intermediate in the aqueous cleavage of the Ge-O bond of Ge(GeH3)3-OH (a cluster model of germanium) by acid hydrolysis with H3O⁺, 3 further explicit waters, etchant at 1 mol/L, associative path; at this point: adduct / B3LYP-D4/C-PCM / d(Ge–O) for the bond to the leaving group: 2.461 Å